First-principles data

interstitial H near the interface of SiO2 on 4H-SiC(1-100), 5.6 Å into the amorphous SiO2 from interface 2, bonded to 1 O at charge +1, bonded to 1 Si at charge -1 by HISS (remark: one site in one model; shallow levels aren't counted) => stable charge with the Fermi level at the VBM of 4H-SiC 1 e, stable charge with the Fermi level at the CBM of 4H-SiC -1 e
~10 Å melt-quenched Ti3SiN4 barrier between hcp Ru(0001) contacts, mean of 3 small samples, listed from the bottom up, close-packed rows parallel by DFT-r2SCAN (remark: this method missed its lab check; a learned potential made the glass) => rigid work of separation (at the weakest rigid cut) 4.08 J/m², relaxed work of separation (at the weakest rigid cut) 2.58 J/m²
clean GaAs(001) with the c(4×4)β reconstruction, reaction GaCl(g) → GaCl* (adsorption of a growth species), 1.28 nm² cell by HSE06-D3(BJ)//r²SCAN+rVV10 (remark: not checked against measurements; includes a rearrangement of the surface) => adsorption energy (negative if bound) -1.32 eV
gas-phase dissociation WO(OMe)⁺ → WO + OCH3⁺ (rearranged) by ωB97M-V//ωB97X-D3(BJ) (remark: not checked against measurements; a ground state's spin is unsure) => dissociation energy at 0 K 3.71 eV
clean (111) facet of Cu, reaction [C4H10N]* + HfCl4 → Cl* + [C4H10N]HfCl3 at a full inhibitor layer of butylamine (bound by BuNH2 → C4H10N* + ½ H2; 6.1 per nm²), less one molecule per cell,, 1.48 nm² cell by rev-vdW-DF2//r²SCAN+rVV10 (remark: not checked against measurements) => reaction energy (from the separated reactants to the adsorbed products) -0.88 eV, reaction energy (from the separated reactants to the separated products) -0.22 eV
gaseous GaH2F by ωB97M-V//r²SCAN+rVV10 (remark: only r2SCAN+rVV10 has a lab check's verdict) => dimerisation energy (per dimer, negative if bound) -1.73 eV
hydroxyl-covered monoclinic ZrO2(-111) with a bridging OH density of 4.5 × 10¹⁴ cm⁻², surface O atom (bonded to 3 Zr, and to Zr of the adsorbate; 1.0 Å below the adsorbate-free surface's top heavy atom) beside the adsorbed product of the step O-Zr(NEtMe)3* + H2O → O-Zr(NEtMe)2(OH)* + HNEtMe (earlier: Zr(NEtMe)4 binds at O-H and loses NEtMe as HNEtMe), coverage 0.75 per nm² by r²SCAN on r²SCAN+rVV10 geometries (remark: the product may have lower forms) => Bader charge of O (ground state) -1.36 e, Bader charge of O (with the core hole, counting its charge) -0.84 e
gas-phase reaction CHF3⁻ (weakly bound complex) → CF3⁻ + H by ωB97M-V//ωB97X-D3(BJ) (remark: not checked against measurements; the ion is at best metastable) => dissociation energy at 0 K 1.74 eV